DFT results

When Cl/Ge(100), coverage 12.5 Cl nm⁻², adsorbed on the clean p(2×2) buckled-dimer reconstruction (in-plane supercell area: 1.28 nm2) is calculated with HSE06//r2SCAN+rVV10 (remark: a rebuilt layer, which a real surface needn't reach; r2SCAN+rVV10 missed its lab check on level shifts), the valence band maximum of the slab relative to vacuum is -6.96 eV and the CBM of the slab vs. vacuum is -5.14 eV.
We ran B2GP-PLYP-D3(BJ)//ωB97X-D3(BJ) on the gas-phase dissociative electron attachment e⁻ + GeF4(NMe3) → GeF3(NMe3)⁻ (as loosely held pieces) + F (remark: not checked against measurements) and found that its thermodynamic energy threshold E_thr at 0 K is 2.30 eV.
When the aqueous-phase reaction SiH(GeH₃)₂-SiH₃ + F⁻ (Si–Si cleavage, SiGe cluster model) (3 added explicit waters, c(etchant) = 1 mol/L, along the associative path) is calculated with PBE0-D3(BJ)/SMD//B3LYP-D4 (remark: this method missed its lab check; the change with temperature is unreliable), the decadic logarithm of the Eyring–Polanyi rate per bond in s⁻¹ at 80 °C with etchant at 1 mol dm⁻³ is -6.8.
When interstitial Au in diamond cubic Si (Fd-3m) (charge 0, spin 1/2, about Td symmetry, nucleus: Si with 4 Si at 2.36 Å, 4.7 Å from the atom with the most spin, mean of 4 alike) is calculated with HSE (remark: this charge is never the stable one; probably depends on the cell's size; the isotropic part lacks core polarization), the ²⁹Si principal hyperfine coupling constant (smallest in magnitude) is -20.0 MHz, the ²⁹Si hyperfine parameter A_2 (principal values ordered by magnitude) is -20.0 MHz and the ²⁹Si principal hyperfine coupling constant of largest magnitude is -20.9 MHz.
When the reaction CHOH* → CH* + OH* on Al/Ni-terminated NiAl(110) is calculated with RPBE//rev-vdW-DF2, the activation barrier relative to the adsorbed reactant is 0.20 eV.
We ran r2SCAN+rVV10 on Si0.5Ge0.5(100), with OH on each dimer's Si and H on its Ge, on alternate sides of the row, after replacing 1.6 OH per nm² by Cl (1.23 nm² cell) (remark: one random arrangement of the alloy) and found that its Bader charge state (average net charge) of newly added Cl attached to 1 Si is -0.79 e and its d(Cl-Si), mean for added Cl bonded to 1 Si is 2.085 Å.
When perovskite SrTiO3 with 3 Ba for Sr in 4 formula units (lowest arrangement found, (001) film clamped to the lattice of SrMoO3, space group Pm, pseudocubic axes a ≤ b) is calculated with GGA-PBEsol (remark: not checked against measurements; for one orientation of the dopants; the cell is polar, so this may be a frozen ferroelectric's response; omits the quantum motion that keeps real SrTiO3 non-polar; includes local shifts around the defects), the ionic polarization calculated from formal charges is 20.5 μC/cm².
When the polar Pca2₁ phase of ZrO₂ with 3.12 cat.% Ba and compensating vacancies on 1.56% of O sites ((001) film, +3% biaxial strain, one Zr₃₁BaO₆₃ SQS) is calculated with GGA-PBEsol (remark: not checked against measurements), the unit-cell edge length a is 5.434 Å, the b is 5.204 Å and the unit-cell parameter c is 5.015 Å.
When one HCl molecule in C₉₆H₅₄ model of a-C:H at 36 at% H is calculated with rev-vdW-DF2 on r2SCAN+rVV10 geometries (remark: not checked against measurements; the glass is a bond-switching model; for the intact gas, which may also react with the glass; in some cells a lower path may be missing), the median permeation activation energy E_P (5 cells, maximum along the most favorable pathway through the glass, measured from the free gas) is 2.22 eV and the median diffusion barrier over 5 cells (highest point on the lowest-barrier path through the glass, relative to the lowest-energy site) is 2.48 eV.
We ran GGA-PBEsol on cleavage through a sheet of interstitial H in the (0001) plane of Co (P63/mmc) (19.12 H per nm² or 1 per primitive cell of the plane, neutral cell, cut between atomic planes 1.98 Å apart, with H on the relaxed surface after cleaving) and found that its H Bader charge is -0.22 e, its nearest H–Co separation is 1.692 Å, its H height above the topmost host atom is 0.92 Å and its μ(H) is 0.02 μB.
We ran r2SCAN-D4//ωB97X-D3(BJ) on gaseous RuI (name: ruthenium monoiodide) (remark: not checked against measurements) and found that its ionization energy without geometry relaxation is 7.66 eV, its ionization energy (adiabatic) is 7.66 eV and its electron affinity (adiabatic) is 1.65 eV.
We ran r2SCAN+rVV10 on an O atom (bonded to Ru; accepting 2 H bonds from N) of intact adsorbed RuO4 on amorphous Si3N4 with 4.3 NH2 and 4.3 NH per nm² (coverage 0.86 per nm²) (remark: one small patch, and a learned potential made the glass; the surface is metastable, as it has a lower form; a bond of the surface opens) and found that its bond length d(O-Ru) is 1.70 Å, its minimum H···A hydrogen-bond distance with this atom as acceptor A and N as donor is 1.97 Å and its vertical position with respect to the top non-H surface atom prior to adsorption is 0.6 Å.
We ran r2SCAN+rVV10 on a single W adatom on fluorinated α-Al2O3(0001), with 15.3 bridging F per nm² (no reaction with the surface) (remark: this method missed its lab check) and found that its binding energy relative to the free atom (positive = bound) is 0.17 eV.
We ran transition-state theory with Eckart tunneling on ωB97M-V//ωB97X-D3(BJ) on MoOF₄ + HCl → Mo(OH)ClF₄ (addition, gas phase) (remark: not checked against measurements; may be far slower at low pressure) and found that its log10 of the reaction efficiency k/k_coll at 100 °C in the high-pressure limit is -19.9, its log10 of the reaction efficiency k/k_coll at 200 °C in the high-pressure limit is -16.6, its log10 of the reaction efficiency k/k_coll at 300 °C in the high-pressure limit is -14.4 and its log10 of the reaction efficiency k/k_coll at 400 °C in the high-pressure limit is -12.8.
We ran RPBE on pseudomorphic Zr/c-TaN(100) with a clean substrate surface (remark: the same calculation in r2SCAN+rVV10 missed its lab check on wetting; depends on the slab's thickness, as the crystal is unstable; a soft, vacancy-free slab, unlike the real crystal; the slab's layers can slide, which moves energies by 0.2 eV) and found that its incremental formation energy per atom of layer 1 vs. unstrained bulk metal (negative values indicate wetting) is -0.38 eV, its energy change per atom on transferring metal from its unstrained bulk to monolayer 2 is 0.23 eV, its change in surface energy on adding the first monolayer, relative to the bulk metal is -0.64 J m⁻² and its E_b(1 ML) = (E_slab + N E_atom − E_ML/slab)/N is 6.04 eV.
We ran RPBE on rescaled rev-vdW-DF2 geometries on one Sn atom filling a single Ni vacancy 0.5 Å beneath the Ni/Si-terminated (111) facet of NiSi (unit cell with b < a < c) (remark: the same calculation in rev-vdW-DF2 missed its lab check on pure metals; a host atom moved far off its site) and found that its substitution energy (Sn taken from solid α-Sn, Ni returned to ferromagnetic solid Ni) is 0.70 eV.
We ran rev-vdW-DF2 on RuH₂(PF₃)₂(a) → RuH₂(PF₃)(a) + PF₃(a) on the (110) face of CsCl-prototype RuSi terminated by both Ru and Si (remark: this method puts whole depositions too far uphill) and found that its reaction energy for separately adsorbed reactants and products is 0.00 eV.
We ran r²SCAN on the O–O complex (Oᵢ–Oᵢ) in β-gallium(III) oxide (q = 0, 3-fold coordinated O site, host O–Ga bond lengths 1.84–1.94 Å) (remark: such values missed their lab check, which had only other elements) and found that its initial-state chemical shift of the gallium 2p binding energy for one atom 2.0 Å from the centre of the defect, referenced to the perfect lattice is -0.17 eV, its Ga 2p ΔBE (initial state, defective minus perfect crystal, 2-atom average at 2.4 Å from the defect center) is 0.12 eV, its initial-state chemical shift of the gallium 2p binding energy for one atom 3.7 Å from the centre of the defect, referenced to the perfect lattice is -0.10 eV, its initial-state Ga 2p ΔBE referenced to the defect-free host (1 atom, distance to defect center 3.8 Å, algebraic minimum over 2 nonequivalent sites at that distance) is -0.09 eV, its Ga 2p BE shift vs. defect-free bulk in the initial-state approximation (single atom 3.8 Å from the defect centre, higher-valued of 2 environments at this distance) is 0.13 eV and its initial-state chemical shift of the gallium 2p binding energy for one atom 3.9 Å from the centre of the defect, referenced to the perfect lattice is 0.11 eV.
We ran optB88-vdW//rev-vdW-DF2 on a (111)-oriented hafnium monosilicide surface (Pnma) (outer planes as cut: Si/Si/Hf/Si at depths of 0.0/0.4/1.0/1.2 Å, axes: 6.9 × 3.8 × 5.2 Å) (remark: not checked against measurements) and found that its specific surface energy (at mid-range chemical potentials) is 1.82 J m⁻².
We ran DD-r2SCAN on N substituting for O in monoclinic hafnia (charge-state-specific ground-state geometry) (remark: the supercell may bias an open shell's anisotropy; not checked against measurements) and found that its minimum eigenvalue of the elastic dipole tensor P(q = +4), electron chemical potential at the VBM (positive for a defect that expands the host) is 2.1 eV, its intermediate principal value of the elastic dipole tensor (positive = expansive) for charge state +4, Fermi level at the VBM is 13.4 eV and its largest elastic dipole eigenvalue at charge +4, Fermi energy at the valence-band maximum (positive if the lattice expands) is 17.6 eV.
We ran HSE on an adatom of Cl on free-standing monolayer PdSe2 (pentagonal) (remark: such sites, shapes and spins missed their lab check) and found that its overall spin moment when the charge is +1 is 0.0 μB, its nearest-neighbour Cl–Se distance in charge state +1 is 2.18 Å, its perpendicular height of the Cl atom above the sheet's outermost atomic plane for q = +1 is 1.84 Å, its Bader charge of the Cl atom in charge state +1 is -0.29 e, its overall spin moment when the charge is 0 is 1 μB and its nearest-neighbour Cl–Pd distance in charge state 0 is 2.44 Å.
We ran CCSD(T)//ωB97X-D3(BJ) on gaseous In(MeCp) (name: (methylcyclopentadienyl)indium) (remark: not checked against measurements; a structure keeps a stray imaginary mode) and found that its ionization energy (adiabatic) is 7.60 eV.
When the reaction AlH(CH3)2Cl* → Al(CH3)2Cl* + H* on Al-terminated γ-TiAl(110) is calculated with harmonic transition-state theory on RPBE//rev-vdW-DF2 (remark: the saddle has no imaginary mode on a rigid slab), the log10 of the site-normalized backward rate constant in s⁻¹ at unit coverages, 300 °C is 7.1.
When a free-standing (001) film of 6 cation layers cut from polar orthorhombic (Pca21) Hf0.5Zr0.5O2 (polar axis c, Hf and Zr in alternate planes, with 2 × (O added as a peroxide) on each face per 26 Å² cell, faces named by its polarization as cut) is calculated with r2SCAN+rVV10 (remark: not checked against measurements; the film left that phase as it relaxed, and what it became depends on the search), the separation of cation layers 1 and 2 (layer 1 at the face with positive polarization charge) is 2.619 Å, the separation of cation layers 2 and 3 (layer 1 at the face with positive polarization charge) is 2.642 Å, the separation of cation layers 3 and 4 (layer 1 at the face with positive polarization charge) is 2.638 Å, the separation of cation layers 4 and 5 (layer 1 at the face with positive polarization charge) is 2.642 Å and the separation of cation layers 5 and 6 (layer 1 at the face with positive polarization charge) is 2.628 Å.